Simulation summary

With PBEsol+SOC, we obtain for MoP$_{2}$ [Pa$\bar{3}$] (remark: doubtful: it includes the strain energy of another functional's geometry) an energy relative to the Cmc21 structure of 870.4 meV/atom.